Calculated properties

Within PBEsol, the (010) face of wurtzite-derived MgGeN2 (6.6-Å-thick slab) is found to have an IP of 5.47 eV.

When SiO2 (amorphous) is measured, the ionisation energy is 9.4 eV. Within PBEsol, the (001) face of rutile-type SiO2 (6.7-Å-thick slab) is found to have an IP of 6.84 eV.

The (010) surface of Ge2BiSbTe5 [Cm] (9.3 Å film) was studied in HSE06@PBE (remark: doubtful: differences from other cells or methods may come from unequal k-meshes, smearings or other settings), where its IP equals 4.97 eV.

A (0001)-oriented slab of Si3N4 (around 7 angstroms thick, outermost nitrogen swapped out for phosphorus) was studied in LDA, where its IP equals 6.03 eV.

The (100) face of In2GaAs3 [Imm2, #44] (6.3-Å-thick slab) was studied in PBEsol, where its IP equals 4.95 eV.

Within PBEsol, a (11-20)-oriented slab of GaAlN2 (around 8 Å in thickness) is found to have an IP of 5.76 eV.

The (11-20) face of Na2PtC2 [P-3m1, #164] (6.8-Å-thick slab) was studied in SCAN, where its IP equals 3.81 eV.

A free-standing 2D crystal of NiBr2 [R-3m, #166] (3-layer slab) was studied in LDA, where its IP equals 5.97 eV.

The (11-20) face of Ca2NF [R-3m, #166] (3.5-Å-thick slab) was studied in HSE06@PBE, where its IP equals 3.29 eV.

A free-standing 2D crystal of r-BN [R3m, #160] (2-layer slab) was studied in LDA (remark: doubtful), where its IP equals 5.99 eV.

Within PBEsol, the (100) face of Ga2AlBi3 [I-4m2, #119] (4.5-Å-thick slab) is found to have an IP of 4.53 eV.

Within PBEsol, the (010) face of Ta2O5 [Pmmn, #59] (19.5-Å-thick slab) is found to have an IP of 5.64 eV.